yttrium gallium aluminum nitride (YGa<sub>2</sub>Al<sub>3</sub>N<sub>6</sub>) (Cm), neutral gallium-on-aluminum antisite (site 1 of 3), supercell of 36 atoms by DFT (PBE) => mean outward relaxation of the nearest neighbours around the defect 0.053 Å, largest displacement of a host atom 0.061 Å
Fe2AlB2 (Cmmm), neutral Al-on-Fe antisite, 25-atom cell by DFT (PBE) => mean outward relaxation of the nearest neighbours around the defect 0.061 Å, largest displacement of a host atom 0.110 Å
SiGe5N8 (Pm), neutral Ge vacancy (site 3 of 5), 28-atom cell by DFT (PBEsol) => mean outward relaxation of the nearest neighbours around the defect 0.021 Å, largest displacement of a host atom 0.217 Å
CeLaH4 (R-3m), neutral Ce-on-La antisite, 24-atom cell by DFT (PBEsol) => mean outward relaxation of the nearest neighbours around the defect -0.053 Å, largest displacement of a host atom 0.055 Å
TaNbAl6 (P4/mmm), neutral Al-on-Ta antisite, 32-atom cell by DFT (PBE) => mean outward relaxation of the nearest neighbours around the defect 0.018 Å, largest displacement of a host atom 0.041 Å
A15 Nb3Si (Pm-3n), neutral Nb vacancy, 32-atom cell by DFT (PBE) => mean outward relaxation of the nearest neighbours around the defect 0.004 Å, largest displacement of a host atom 0.232 Å
ordered Sn<sub>0.0625</sub>Ge<sub>0.1875</sub>Si<sub>0.75</sub> (P1), neutral germanium-on-silicon antisite (site 5 of 12), supercell of 32 atoms by DFT (PBEsol) => mean outward relaxation of the nearest neighbours around the defect 0.036 Å, largest displacement of a host atom 0.039 Å
magnesium tin bromide (MgSn<sub>2</sub>Br<sub>6</sub>) (P-31m), neutral magnesium-on-tin antisite, supercell of 27 atoms by DFT (PBEsol) => mean outward relaxation of the nearest neighbours around the defect -0.249 Å, largest displacement of a host atom 0.250 Å
Zn6S4SeTe (P3m1), neutral Zn vacancy (site 3 of 6), 36-atom cell by DFT (PBEsol) => mean outward relaxation of the nearest neighbours around the defect -0.169 Å, largest displacement of a host atom 0.191 Å
GaAl3P3As (Pmm2), neutral Al vacancy (site 3 of 3), 32-atom cell by DFT (PBE) (remark: doubtful: the cell, or its vacuum, may be too small for this result) => mean outward relaxation of the nearest neighbours around the defect 0.352 Å, largest displacement of a host atom 0.869 Å
aluminum arsenide (I-4m2), neutral missing aluminum atom, biaxially strained by -1% in the (001) plane, cell of 32 atoms by DFT (PBEsol) => mean outward relaxation of the nearest neighbours around the defect -0.253 Å, largest displacement of a host atom 0.287 Å
BeZnS2 (P3m1), neutral Be-on-S antisite (next to 3 Be and 1 Zn), under -3% of biaxial strain in the (0001) plane, 36-atom cell by DFT (PBE) => mean outward relaxation of the nearest neighbours around the defect 0.113 Å, largest displacement of a host atom 0.207 Å